Task: estimate the SevenNet-l3i5 (machine-learned potential) result for MoTa2W2 in I4mm (+1% uniaxial deformation along [100]) (remark: without LO-TO splitting).
Answer: highest Γ-point phonon frequency 203 cm⁻¹

Q: What does PBEsol give for CoFeSiTi in F-43m (remark: without LO-TO splitting)?
A: The highest Γ-point phonon frequency is 336 cm⁻¹.

Q: What does SevenNet-0 (machine-learned potential) give for As2In4NP in R3m (+1% uniaxial deformation along [1-100]) (remark: without LO-TO splitting)?
A: The highest Γ-point phonon frequency is 460 cm⁻¹.

Task: estimate the PBEsol result for AsMo3P2 in P-6m2 (remark: without LO-TO splitting).
Answer: highest Γ-point phonon frequency 442 cm⁻¹